Simulation summary

formula & space group & system & theory & remark & result \\
\hline
a single H adatom on bare ZrN(100) & - & - & r2SCAN+rVV10 & this method missed its lab check on barriers; the program warned about an electronic state & E$_d$ (hopping, easiest direction) 0.303 eV \\
the aqueous cleavage of the Si-C bond of Si(OH)3-CF3 (a cluster model of a low-k film, as made or after a plasma) by F⁻ & - & 3 further explicit waters, etchant at 1 mol/L, associative path & ωB97M-V/SMD//B3LYP-D4 & this method missed its lab check & ΔG$_{RC}$ relative to isolated reactants (T = 25 °C) 4.5 kJ mol⁻¹; activation free energy from the separated reactants to the first transition state (Si–F bond formation) at 25 °C 12.6 kJ mol⁻¹; free energy ΔG of the reaction intermediate referenced to infinitely separated reactants (adduct, 25 °C) -24.2 kJ mol⁻¹; Gibbs energy of the Si–C cleavage/H-transfer transition state (TS2) at 25 °C measured from the reactants at infinite separation 43.4 kJ mol⁻¹; G(product complex) − G(separated reactants) at 25 °C -87.0 kJ mol⁻¹ \\
a-InGaZnO (In:Ga:Zn = 4:1:1) & - & O atom (bonded to 3 In; 3.92 Å from the defect) at interstitial H (charge +1; as a hydroxyl; nearest metals Ga at 2.6 Å, In at 2.6 Å, In at 2.8 Å, In at 3.0 Å and In at 3.3 Å) & HSE06 on r2SCAN geometries & such values missed their lab check; a learned potential made the glass; the structure isn't a minimum in HSE06; includes a lasting rearrangement of the glass & nuclear quadrupole coupling constant C_Q of ¹⁷O -3.40 MHz \\
a-InZnO (In:Zn = 1:2) & - & In atom (with a share of the trapped electrons; neighbours O at 2.13, 2.16, 2.16, 2.22 and 2.25 Å; nearest metal Zn at 2.88 Å; 2.53 Å from the defect) at interstitial H (charge -1; as a hydroxyl; nearest metals Zn at 2.4 Å, In at 2.5 Å, Zn at 2.6 Å, In at 2.7 Å and Zn at 2.7 Å) & r²SCAN & such values missed their lab check, which had only other elements; a learned potential made the glass; it may ionize in a larger cell; metals trap two of the electrons, and in HSE06 such forms are almost never as stable as charge +1; the sign means little, as η is near 1 & ¹¹⁵In nuclear quadrupole coupling constant (C_Q) -114 MHz; quadrupolar asymmetry parameter η$_Q$ 0.81 \\
amorphous In-Ga-Zn oxide (In:Ga:Zn = 3:2:1) & - & O atom (bonded to 2 In and 2 Ga; 3.54 Å from the defect) at an O vacancy holding two H (charge 0; as two H on metals; the missing O was bonded to 1 In and 2 Ga; nearest metals Ga at 2.1 Å, In at 2.1 Å, Ga at 2.4 Å, Ga at 3.2 Å and In at 3.7 Å) & HSE06 on r2SCAN geometries & such values missed their lab check; a learned potential made the glass & nuclear quadrupole coupling constant C_Q of ¹⁷O 3.37 MHz \\
a-InGaO (In:Ga = 1:5) & - & Ga atom (bonded to 4 O; 3.63 Å from the defect) at interstitial H (charge -1; as a hydroxyl; nearest metals Ga at 2.2 Å, Ga at 2.3 Å, In at 2.7 Å, Ga at 3.3 Å and Ga at 3.6 Å) & HSE06 on r2SCAN geometries & such values missed their lab check; a learned potential made the glass; the structure isn't a minimum in HSE06; it may ionize in a larger cell; metals trap two of the electrons, and in HSE06 such forms are almost never as stable as charge +1 & ⁷¹Ga C_Q -16.2 MHz \\
amorphous HfO$_2$ surface at a coverage of 6.7 F atoms per nm² & - & O atom (bonded to C, and to Hf of the surface) of intact adsorbed Mo(CO)6, at a coverage of 0.84/nm² & PBEsol ΔSCF on r2SCAN+rVV10 geometries & its lab check passed, but had no case like this; one small patch, and a learned potential made the glass; the surface is metastable, as it has a lower form & O 1s binding energy (referenced to the vacuum level of the adsorbate-free surface, calibrated to one measured line) 539.74 eV; ΔBE(O 1s) vs. the substrate peak 3.96 eV \\
amorphous InGaZnO4 (cooled at 3 K/ps) & - & Ga atom (bonded to 4 O and 1 H; to 4 O without the defect; 1.74 Å from the defect) at interstitial H (charge -1; as H on metal; nearest metals Zn at 1.6 Å, Ga at 1.7 Å, Zn at 3.0 Å, Ga at 3.2 Å and In at 3.3 Å) & HSE06 on r2SCAN geometries & such values missed their lab check; a learned potential made the glass; usually not the lowest form at this charge; the sign means little, as η is near 1 & ⁷¹Ga C_Q -13.8 MHz \\
amorphous Ga-Zn oxide (Ga:Zn = 2:1) & - & O atom (bonded to 2 Ga and 1 Zn at 1.84 to 1.96 Å), defect-free, quenched sample 5 & HSE06 on r2SCAN geometries & such values missed their lab check; a learned potential made the glass & nuclear quadrupole coupling constant C_Q of ¹⁷O 5.55 MHz \\
MgZnO2 & Pmc21 & As on Mg's site, an ordered alloy & r2SCAN with HSE06 band edges & a further charge may be stable & q$_{max}$ (stable charge states) 3 e; lowest value of q among the stable charge states 1 e \\
bilayer of BiTeBr (Te-Bi-Br from the bottom) in AbC BaC stacking & - & stacking sequence read from the bottom up, capital letters denote anions & HSE06 on r2SCAN+rVV10 geometries & not checked against measurements & VB maximum position w.r.t. the vacuum above the slab (at 0.24 of the Γ→K segment) -7.005 eV; share of the VBM partial charge density in layer 1 from the bottom 5 %; share of the VBM partial charge density in layer 2 from the bottom 95 %; conduction band minimum at Γ relative to the top vacuum level -5.551 eV; CBM weight on layer 1 from the bottom 93 %; CBM weight on layer 2 from the bottom 7 % \\
aqueous Sn-O scission with HF$_2$⁻ as the etching species (SnF$_3$-OSn(OH)$_3$ cluster for SnO$_2$) & - & extra explicit H2O: 3, etchant: 1 mol/L, path: alternative to lowest found, mechanism: metal binds incoming group first & r2SCAN-D4/SMD//B3LYP-D4 & this method missed its lab check; the metal has fewer neighbors than in many solids, so may react far more easily than its film; the metal may hold too few waters; ωB97M-V's barriers on metals are below measured ones; forms with a further bridge, which can be much lower, were left out & activation free energy at 25 °C (largest rise from the reactants or any earlier minimum) 80.2 kJ mol⁻¹ \\
the reaction SiHCl3* → SiCl3* + H* on Si-terminated NbSi2(10-12) precovered with 5.2 I per nm² & - & 1.53 nm² cell & optB88-vdW//rev-vdW-DF2 & the same calculation in rev-vdW-DF2 missed its lab check on clean surfaces' barriers; the surface itself rearranges & E$_{TS}$ − E$_{IS}$, with the adsorbed reactant as initial state 0.96 eV \\
(0001) surface of β-Si$_3$N$_4$ terminated by NH$_2$ (6.0 nm⁻²) and NH (6.0 nm⁻²) & - & etch step (*N)2(*NH)Si(OCH3) + HF(g) → (*N)2SiF(OCH3)···*NH2 (HF adding across the Si-N back bond (to *NH)), cell area 1.50 nm² & transition-state theory on HSE06-D3(BJ)//r2SCAN+rVV10 & r2SCAN+rVV10 missed its lab check on barriers & common logarithm of the rate coefficient in s⁻¹ for crossing the barrier from the adsorbed state at 25 °C -14.8; common logarithm of the rate coefficient in s⁻¹ for crossing the barrier from the adsorbed state at 250 °C -3.1; common logarithm of the rate coefficient in s⁻¹ for crossing the barrier from the adsorbed state at 600 °C 3.1 \\
rhodium (100) surface with adsorbed CH$_3$O & - & supercell area of 1.16 nm² & r2SCAN+rVV10//rev-vdW-DF2 & a forced packing, past saturation & average formation energy per adsorbate at a coverage of 11.2 nm⁻², relative to gas-phase CH$_4$, H$_2$O and H$_2$ 1.33 eV \\
bare (111)-oriented Ir & - & band of the in-plane vibration of H bonded to three Ir (the higher in wavenumber of 2 such; one mode per cell) at the reacting site before the step F* + H* → HF (earlier: HF dissociates at a bond to H), 1.0 nm² surface cell & rev-vdW-DF2 & such values missed their lab check in r2SCAN+rVV10 & harmonic vibrational wavenumber ν̃ 640 cm⁻¹ \\